DFT results

the reaction AlClI* → AlI* + Cl* on Al-terminated Al3Ta(110); r2SCAN+rVV10//rev-vdW-DF2 (remark: this method puts whole depositions too far uphill; the surface itself rearranges); reaction energy (each species adsorbed separately): 0.62 eV
surface reaction CH3CCH_ads → CH3C_ads + CH_ads at the Al/Ni-terminated (110) surface of NiAl; RPBE//rev-vdW-DF2 (remark: not checked against measurements); reaction energy (each species adsorbed separately): 0.72 eV
clean (110) facet of Mo, reaction [C4H9S]* + MoO2(acac)2 → acac* + [C4H9S]MoO2(acac) (MoO2(acac)2 = bis(acetylacetonato)dioxomolybdenum) at a full inhibitor layer of butanethiol (bound by BuSH → C4H9S* + ½ H2; 5.9 per nm²), less one molecule per cell,, 1.54 nm² supercell; r2SCAN+rVV10 (remark: not checked against measurements; the separated products may be too high); reaction energy (from the separated reactants to the separated products): 1.37 eV
amorphous SiO2 with 4.1 OH per nm², reaction [C4H9O3P]H* + Ru(EtCp)(dmpd) → [C4H9O3P]Ru(EtCp)* + Hdmpd (Ru(EtCp)(dmpd) = (2,4-dimethylpentadienyl)(ethylcyclopentadienyl)ruthenium) at a full inhibitor layer of butylphosphonic acid (bound by BuPO3H2 + OH* → PC4H10O3* + H2O; 3.4 per nm²), 1.45 nm² cell; r2SCAN+rVV10 (remark: not checked against measurements; one patch of a glass that a learned potential made; the separated products may be too high; the slab has a lower form); reaction energy (from the separated reactants to the separated products): 1.14 eV
surface reaction CH3CH2CHC(ads) → CH3CHCHC(ads) + H(ads) on ScSi(010) with mixed Sc/Si termination (c < a < b); optB88-vdW//rev-vdW-DF2 (remark: not checked against measurements; the program warned about an electronic state); reaction energy (each species adsorbed separately): -0.07 eV
surface reaction Ta(NH)F2* → TaF2* + NH* on the N termination of ε-phase TaN(10-11); optB88-vdW//rev-vdW-DF2 (remark: this method puts whole depositions too far uphill); reaction energy (each species adsorbed separately): 0.21 eV
CH2CHCHCO* + O* -> CHCHCHCO* + OH* on Rh (111); RPBE//rev-vdW-DF2 (remark: not checked against measurements); reaction energy (each species adsorbed separately): 0.46 eV
the reaction C2H6* → C2H5* + H* on Ru/Si-terminated CsCl-type RuSi(110); RPBE//rev-vdW-DF2 (remark: not checked against measurements); reaction energy (each species adsorbed separately): 0.71 eV